First-principles data

[Mo(C6H4O2)(H2O)4]⁺(aq), octahedral, quartet, ligand bound by 2 phenolic O; ligand, in any protonation state: catecholate | B3LYP-D4/C-PCM with 12 explicit outer waters | d_mean(Mo–O_phenolic) 2.079 Å | d_avg(Mo–OH₂) 2.163 Å | number of hydrogen bonds donated to outer-sphere water molecules 8 | count of accepted hydrogen bonds from outer-sphere water 5